Computed values

According to LAK, CsCl-type AgLi (Pm-3m) (remark: doubtful) has an electronic density of states near the Fermi level (within about 0.4 eV) of 0.263 states/eV per atom.